[PBEsol] K2AuAs in Cmcm, No. 63, +1% (001) biaxial strain: longest Au bond length in the first coordination shell = 2.497 Å, lattice strain Δd/d_0 of the (001) planes = -0.835 %
[PBEsol] HfSnO4 in P-4m2, No. 115: V/N = 11 Å3/atom